Simulation summary

With r2SCAN+rVV10, we obtain for tetragonal Ta₃₇As₅Se₁₂ in P4mm, no. 99 a formation energy per atom of -0.45 eV atom⁻¹.
Calculations on Zr2Si2SbTe in P4/nmm with r²SCAN yield a formation energy per atom of -0.73 eV atom⁻¹.